{"compound": "Pt6RuMn", "space_group": "Fm-3m", "method": "SevenNet-l3i5 (machine-learned potential)", "Voigt–Reuss–Hill shear modulus [GPa]": 75.17, "Hill-averaged Young's modulus [GPa]": 204.7, "highest zone-center phonon frequency of the computed cell [cm-1]": 212.6, "Poisson's ratio νH in the Hill approximation": 0.361, "longitudinal sound speed in the polycrystalline material [km s⁻¹]": 4.369, "shear sound speed (polycrystalline) [km s⁻¹]": 2.035}
{"compound": "Ru5NiMoTi", "space_group": "Pmm2", "method": "PET-OMat-S (machine-learned potential)", "Voigt–Reuss–Hill shear modulus [GPa]": 114.5, "Hill-averaged Young's modulus [GPa]": 296.8, "Poisson's ratio νH in the Hill approximation": 0.296, "longitudinal sound speed in the polycrystalline material [km s⁻¹]": 6.119, "shear sound speed (polycrystalline) [km s⁻¹]": 3.293, "Debye temperature derived from elastic moduli [K]": 455.1}
{"compound": "PuSi3", "space_group": "P4/mmm", "method": "SevenNet-0 (machine-learned potential)", "Voigt–Reuss–Hill shear modulus [GPa]": 33.77, "Hill-averaged Young's modulus [GPa]": 95.41, "highest zone-center phonon frequency of the computed cell [cm-1]": 292.9, "Poisson's ratio νH in the Hill approximation": 0.413, "longitudinal sound speed in the polycrystalline material [km s⁻¹]": 5.171, "shear sound speed (polycrystalline) [km s⁻¹]": 1.994}
{"compound": "AuAgPd2In", "space_group": "R3m", "method": "MACE-MPA-0 (machine-learned potential)", "Voigt–Reuss–Hill shear modulus [GPa]": 24.20, "Hill-averaged Young's modulus [GPa]": 67.21, "elastic stiffness constant C11 [GPa]": 124.2, "elastic stiffness constant C12 [GPa]": 82.05, "elastic stiffness constant C13 [GPa]": 83.48, "elastic stiffness constant C33 [GPa]": 168.7}
{"compound": "NiPdMn2Sb2", "space_group": "R3m", "method": "MACE-MPA-0 (machine-learned potential)", "Voigt–Reuss–Hill shear modulus [GPa]": 36.39, "Hill-averaged Young's modulus [GPa]": 97.04, "elastic stiffness constant C11 [GPa]": 145.1, "elastic stiffness constant C12 [GPa]": 71.60, "elastic stiffness constant C13 [GPa]": 70.59, "elastic stiffness constant C33 [GPa]": 158.0}
{"compound": "Al4Ni3Ru2W", "space_group": "P4mm", "method": "SevenNet-0 (machine-learned potential)", "Voigt–Reuss–Hill shear modulus [GPa]": 48.19, "Hill-averaged Young's modulus [GPa]": 134.2, "elastic stiffness constant C11 [GPa]": 228.8, "elastic stiffness constant C12 [GPa]": 187.2, "elastic stiffness constant C13 [GPa]": 192.8, "elastic stiffness constant C33 [GPa]": 276.6}
{"compound": "CoAg2Cu2Al5", "space_group": "Cm", "method": "PET-OMat-S (machine-learned potential)", "Voigt–Reuss–Hill shear modulus [GPa]": 49.09, "Hill-averaged Young's modulus [GPa]": 126.4, "Poisson's ratio νH in the Hill approximation": 0.287, "longitudinal sound speed in the polycrystalline material [km s⁻¹]": 5.300, "shear sound speed (polycrystalline) [km s⁻¹]": 2.895, "Debye temperature derived from elastic moduli [K]": 387.9}
{"compound": "Pd2AsTe", "space_group": "P-6m2", "method": "MACE-MPA-0 (machine-learned potential)", "Voigt–Reuss–Hill shear modulus [GPa]": 15.79, "Hill-averaged Young's modulus [GPa]": 45.27, "elastic stiffness constant C11 [GPa]": 145.4, "elastic stiffness constant C12 [GPa]": 117.1, "elastic stiffness constant C13 [GPa]": 87.87, "elastic stiffness constant C33 [GPa]": 147.3}
{"compound": "Pt8VTa", "space_group": "Cmmm", "method": "PET-OMAD-S (machine-learned potential)", "Voigt–Reuss–Hill shear modulus [GPa]": 82.87, "Hill-averaged Young's modulus [GPa]": 223.9, "Poisson's ratio νH in the Hill approximation": 0.351, "longitudinal sound speed in the polycrystalline material [km s⁻¹]": 4.260, "shear sound speed (polycrystalline) [km s⁻¹]": 2.042, "Debye temperature derived from elastic moduli [K]": 277.3}
{"compound": "Au4NbCd3", "space_group": "P4/mmm", "method": "PET-MAD-S 1.6 (machine-learned potential)", "Voigt–Reuss–Hill shear modulus [GPa]": 21.26, "Hill-averaged Young's modulus [GPa]": 59.94, "elastic stiffness constant C11 [GPa]": 136.4, "elastic stiffness constant C12 [GPa]": 94.80, "elastic stiffness constant C13 [GPa]": 103.7, "elastic stiffness constant C33 [GPa]": 117.8}
{"compound": "Cr2SrO5", "space_group": "P21/m", "method": "GGA-PBEsol", "Voigt–Reuss–Hill shear modulus [GPa]": 40.39, "Hill-averaged Young's modulus [GPa]": 101.5, "highest zone-center phonon frequency of the computed cell [cm-1]": 871.1, "largest local magnetic moment (spin contribution) [μB]": 1.483, "Poisson's ratio νH in the Hill approximation": 0.257, "longitudinal sound speed in the polycrystalline material [km s⁻¹]": 5.257}
{"compound": "SrMg2InGe", "space_group": "I4mm", "method": "PET-MAD-S 1.6 (machine-learned potential)", "Voigt–Reuss–Hill shear modulus [GPa]": 28.85, "Hill-averaged Young's modulus [GPa]": 70.23, "elastic stiffness constant C11 [GPa]": 69.21, "elastic stiffness constant C12 [GPa]": 23.91, "elastic stiffness constant C13 [GPa]": 25.90, "elastic stiffness constant C33 [GPa]": 84.06}
{"compound": "Cr2MoWC2", "space_group": "Pm", "method": "SevenNet-l3i5 (machine-learned potential)", "Voigt–Reuss–Hill shear modulus [GPa]": 68.49, "Hill-averaged Young's modulus [GPa]": 190.1, "Poisson's ratio νH in the Hill approximation": 0.388, "longitudinal sound speed in the polycrystalline material [km s⁻¹]": 6.133, "shear sound speed (polycrystalline) [km s⁻¹]": 2.625, "Debye temperature derived from elastic moduli [K]": 393.0}
{"compound": "SnIn2SrO6", "space_group": "R-3", "method": "GGA-PBEsol", "Voigt–Reuss–Hill shear modulus [GPa]": 48.59, "Hill-averaged Young's modulus [GPa]": 124.2, "elastic stiffness constant C11 [GPa]": 225.7, "elastic stiffness constant C12 [GPa]": 84.98, "elastic stiffness constant C13 [GPa]": 40.49}
{"compound": "BaSrAgP", "space_group": "F-43m", "method": "PET-MAD-S 1.6 (machine-learned potential)", "Voigt–Reuss–Hill shear modulus [GPa]": 20.32, "Hill-averaged Young's modulus [GPa]": 51.98, "elastic stiffness constant C11 [GPa]": 84.17, "elastic stiffness constant C12 [GPa]": 16.68, "elastic stiffness constant C44 [GPa]": 14.29, "Poisson's ratio νH in the Hill approximation": 0.279}
{"compound": "In3Zr5", "space_group": "Cmmm", "method": "PET-OMAD-S (machine-learned potential)", "Voigt–Reuss–Hill shear modulus [GPa]": 42.58, "Hill-averaged Young's modulus [GPa]": 111.1, "Poisson's ratio νH in the Hill approximation": 0.304, "longitudinal sound speed in the polycrystalline material [km s⁻¹]": 4.421, "shear sound speed (polycrystalline) [km s⁻¹]": 2.344, "Debye temperature derived from elastic moduli [K]": 280.7}